{"formula": "MoS2: monolayer MoS2 with 1 C and 1 H added, and 3 S removed, structure 6b48bc", "xc": "DFT (r2SCAN)", "energy relative to the starting structure [eV]": 0.47}
{"formula": "Si: silicon with 2 B added and 3 Si removed, in charge state −1, structure 96c0c8", "xc": "PBEsol", "energy relative to the starting structure [eV]": -0.07}
{"formula": "SiO2: α-quartz with 1 F, 1 N and 3 H added, in charge state −1, structure 32fa68", "xc": "PBEsol", "energy relative to the starting structure [eV]": -0.76}
{"formula": "ZrO2: monoclinic ZrO2 with 1 N, 1 Ti and 1 H added, and 1 Zr removed, in charge state −2, structure 2e080a", "xc": "PBEsol", "energy relative to the starting structure [eV]": -2.57}
{"formula": "HfO2: polar orthorhombic HfO2 with 2 H added, in charge state +2, structure 782548", "xc": "PBEsol", "energy relative to the starting structure [eV]": -0.72}
{"formula": "AlN: AlN with 2 B and 1 Si added, and 2 Al removed, in charge state +2, structure a2893c", "xc": "DFT (r2SCAN)", "energy relative to the starting structure [eV]": -3.08}
{"formula": "SiC: 4H-SiC with 2 N and 1 Si added, structure 1e1d64", "xc": "PBEsol", "energy relative to the starting structure [eV]": -4.84}
{"formula": "Ge: the Ge(001) surface with 3 O and 2 H added, structure 20a9ef", "xc": "PBEsol", "energy relative to the starting structure [eV]": -0.34}
{"formula": "GaN: GaN with 1 C, 1 Mg and 1 H added, and 2 Ga removed, in charge state +1, structure 2b5931", "xc": "PBEsol", "energy relative to the starting structure [eV]": -2.05}
{"formula": "Cu: the Cu(111) surface with 1 Cu, 2 O and 1 S added, structure 4197ae", "xc": "DFT (r2SCAN)", "energy relative to the starting structure [eV]": -1.48}